Within DFT-PBEsol, the (100) CsO₂Cl surface (Cmcm, no. 63) (16.2 Å film) is found to have a conduction band minimum below the vacuum level of 2.38 eV.
Within DFT (r2SCAN), F substituting for O (site 4 of 5) in Li2UMo2O10 (P-1) (5% F) is found to have a net μ_spin per cell of 1 μB and a maximum site-projected spin moment of 0.385 μB.
the (112̄0) CsCaSbCl₆ surface (P312, no. 149) (14.0 Å film) was studied in hybrid DFT (HSE06), where its conduction band minimum below the vacuum level equals 3.00 eV.
Within PET-OMat-S (machine-learned potential), intermetallic Ru₂Rh₃Co₅ (P3m1, no. 156) is found to have a Voigt–Reuss–Hill shear modulus of 111.2 GPa, a Hill-averaged Young's modulus of 281.1 GPa, an elastic stiffness constant C11 of 367.7 GPa, an elastic stiffness constant C12 of 122.7 GPa, an elastic stiffness constant C13 of 108.9 GPa and an elastic stiffness constant C33 of 374.7 GPa.
Within DFT (r2SCAN), a (112̄0)-oriented surface of Zr₂ZnN (zirconium zinc nitride) (R3̄m, no. 166) (6.5 Å film) is found to have an electron work function of 3.10 eV.
Within hybrid DFT (HSE06), a neutral Li interstitial defect (Liᵢ) in Ga₆N₃P₂As (Pm, no. 6) (24-atom cell) is found to have a density of states within about 0.4 eV of the Fermi energy of 0.109 states/eV per atom.
Within DFT-PBEsol, neutral antisite La on the Al sublattice (La_Al) in intermetallic LaPd₄ZnAl₂ (R3̄m, no. 166) (32-atom cell, from the pure elements) is found to have a formation energy of 1.10 eV.
Within r2SCAN+D3(BJ), a two-dimensional crystal of Mo₂VSe₅Te (Cm, no. 8) (2 layers) is found to have an energy of cleavage of 0.46 J/m².
A neutral H vacancy in YC3O6H3 (R3m) (26-atom cell) was studied in evGW0@r2SCAN, where its calculated widest gap in the density of states around E_F equals 5.242 eV and its calculated energy gap between occupied and unoccupied states equals 5.242 eV.
the (101) intermetallic WNi₄ surface (I4/m, no. 87) (11.9 Å film) was studied in HISS (remark: doubtful: it includes the strain energy of another functional's geometry), where its surface energy γ equals 3.06 J/m².
Within DFT (r2SCAN), the (010) intermetallic BaAg surface (Pnma, no. 62) (4.9 Å film) is found to have an electron work function of 2.41 eV.
Within PET-MAD-S 1.6 (machine-learned potential), intermetallic ZrW₄Mo₅ (P4/mmm, no. 123) is found to have an incompressibility of 194 GPa.
Within PBEsol+D3, In2Al9GeAs2Sb10 (Cm) (far pair) (remark: doubtful: it includes the strain energy of another functional's geometry) is found to have a binding energy E_b of the defect pair (negative for attraction) of 0.134 eV.
Within MS-B86bl, the (010) intermetallic Ta₅Sn surface (Cmmm, no. 65) (20.5 Å film) is found to have an electron work function of 4.84 eV.
HfSnS₄ (hafnium tin sulfide) (C2/c, no. 15) was studied in PET-OMAD-S+D3(BJ) (machine-learned potential) (remark: without LO-TO splitting), where its ω_max(Γ) equals 339 cm⁻¹.
the (010) SrAu₂SiSe₄ surface (I222, no. 23) (7.7 Å film) was studied in hybrid DFT (HSE06), where its mean NN distance equals 2.432 Å, its height difference between the highest and lowest nuclei in the film equals 7.200 Å and its smallest interatomic separation equals 2.278 Å.
Within DFT (r2SCAN), the (010) intermetallic CaMgNi₂In₄ surface (Amm2, no. 38) (8.4 Å film) is found to have a surface energy γ of 1.06 J/m².
As substituting for N (As_N) in Ca₄N₂ClI (R3̄m, no. 166) (1 in 8) was studied in MS1, where its calculated widest gap in the density of states around E_F equals 2.171 eV and its calculated energy gap between occupied and unoccupied states equals 2.171 eV.
Within DFT-PBEsol, In substituting for Sn in Ca2Pd4SnSi3 (P-4m2) (1 in 4) is found to have a density of states within about 0.4 eV of the Fermi energy of 0.471 states/eV per atom.
Within r2SCAN+SOC, a (110)-oriented surface of Hf₄VN₄ (hafnium vanadium nitride) (I4/m, no. 87) (4.9 Å film) is found to have a density of states within about 0.2 eV of the Fermi energy of 0.717 states/eV per atom.
intermetallic V₅Cr₄Ni (P4/mmm, no. 123) was studied in DFT-PBEsol, where its E_f equals -0.09 eV atom⁻¹.
Within TASK, neutral antisite Ir on the Ni sublattice (Ir_Ni) in intermetallic Y₂IrNi (P4/mmm, no. 123) (32-atom cell) is found to have a density of states within about 0.4 eV of the Fermi energy of 0.477 states/eV per atom.
A two-dimensional crystal of HfPt₄S₂Se₈ (Cm, no. 8) (1 layer) was studied in DFT (LDA), where its conduction band minimum below the vacuum level equals 4.93 eV.
Within hybrid DFT (HSE06), a neutral O vacancy defect (Vac_O) (next to 2 Ta) in Sr₂TaO₄ (strontium tantalum oxide) (I4/mmm, no. 139) (35-atom cell, from the pure elements) (remark: doubtful: it includes the strain energy of another functional's geometry) is found to have a formation energy of 4.61 eV.